Compound	Case	Theory	Remark	Fermi-level-independent charge state in the band gap of amorphous In3GaZn2O8 [e]
V_O + F near the interface of a-Al2O3 on a-In3GaZn2O8	distance from interface 1 into the amorphous Al2O3: 2.2 Å	r²SCAN	one site in one model; shallow levels aren't counted	1
O vacancy with 2 added F atoms near the amorphous HfO2/amorphous In3GaZn2O8 interface	distance from interface 1 into the amorphous In3GaZn2O8: 6.4 Å	r²SCAN	one site in one model; shallow levels aren't counted	0.00